Computed values

HF₂⁻-induced splitting of Si(OSiH₃)₂F-OSiH₃ (SiO₂ model cluster) at its Si–O bond under aqueous conditions, plus 3 explicit H2O, etchant conc. 1 M, proceeding associatively / ωB97M-V/SMD//B3LYP-D4 (remark: this method missed its lab check) / electronic energy of the reactant complex relative to the isolated reactants -43.5 kJ mol⁻¹ / ΔE_elec of TS1 (Si-F formation) vs. separated reactants -39.0 kJ mol⁻¹ / relative electronic energy of the first intermediate (adduct, separated reactants = 0) -64.5 kJ mol⁻¹ / electronic energy of the second transition state relative to the separated reactants (Si-F forms and 3 H transfers) -28.4 kJ/mol / electronic energy change on forming the second intermediate (an adduct) from the isolated reactants -70.0 kJ mol⁻¹ / electronic energy of TS3 (Si-O bond cleavage) relative to the separated reactants -56.1 kJ mol⁻¹
aqueous reaction of the HF₂⁻ ion with Hf(OH)₃-NHHf(OH)₃ (a model cluster for the oxidised surface of hafnium nitride) that breaks the Hf–N bond, 3 added explicit waters, c(etchant) = 1 mol/L, via initial addition of the new group to the metal / ωB97M-V/SMD//B3LYP-D4 (remark: this method missed its lab check; includes the metal's uptake of water; the metal may hold too few waters; forms with a further bridge, which can be much lower, were left out) / electronic energy of the reactant complex relative to the isolated reactants -243.8 kJ mol⁻¹ / ΔE_elec of TS1 (Hf-F formation) vs. separated reactants -231.9 kJ mol⁻¹ / electronic energy ΔE of the intact-bond intermediate with a new non-aqua ligand on the metal, measured from the isolated reactants -306.5 kJ mol⁻¹ / relative electronic energy of TS2 (Hf-N scission, separated reactants as zero) -233.8 kJ mol⁻¹ / electronic energy of the post-reactive complex measured from the reactants at infinite separation -361.7 kJ mol⁻¹